Task: estimate the r²SCAN result for Ga2CuCo (space group P4/mmm, No. 123).
Answer: reflectance at a wavelength of 450 nm 48 %, reflectance at a wavelength of 550 nm 52 %, reflectance at a wavelength of 633 nm 50 % and reflectance at a wavelength of 650 nm 50 %

Task: estimate the r²SCAN result for Mg4RhPtSn2 (space group P-6m2).
Answer: reflectance at a wavelength of 450 nm 46 %, reflectance at a wavelength of 550 nm 49 %, reflectance at a wavelength of 633 nm 52 % and reflectance at a wavelength of 650 nm 52 %

Q: What does r²SCAN give for Al5Ag12Ba2 (space group R-3m, No. 166)?
A: The reflectance at a wavelength of 450 nm is 61 %, the reflectance at a wavelength of 550 nm is 63 %, the reflectance at a wavelength of 633 nm is 67 % and the reflectance at a wavelength of 650 nm is 68 %.

Task: estimate the r2SCAN+rVV10 result for Y3LaSr3Te8 (space group R-3m, No. 166).
Answer: reflectance at a wavelength of 450 nm 29 %, reflectance at a wavelength of 550 nm 22 %, reflectance at a wavelength of 633 nm 18 % and reflectance at a wavelength of 650 nm 17 %

Task: estimate the r²SCAN result for CaAuGa (space group Pnma).
Answer: reflectance at a wavelength of 450 nm 58 %, reflectance at a wavelength of 550 nm 54 %, reflectance at a wavelength of 633 nm 50 % and reflectance at a wavelength of 650 nm 51 %

Task: estimate the r²SCAN result for PbZn5La2 (space group Cmcm, No. 63).
Answer: reflectance at a wavelength of 450 nm 55 %, reflectance at a wavelength of 550 nm 55 %, reflectance at a wavelength of 633 nm 55 % and reflectance at a wavelength of 650 nm 55 %

Q: What does r²SCAN give for VMn2Fe5 (space group I4/mmm)?
A: The reflectance at a wavelength of 450 nm is 54 %, the reflectance at a wavelength of 550 nm is 54 %, the reflectance at a wavelength of 633 nm is 57 % and the reflectance at a wavelength of 650 nm is 57 %.

Q: What does r²SCAN give for Pt2RhCo (space group Cmmm, No. 65)?
A: The reflectance at a wavelength of 450 nm is 69 %, the reflectance at a wavelength of 550 nm is 73 %, the reflectance at a wavelength of 633 nm is 75 % and the reflectance at a wavelength of 650 nm is 75 %.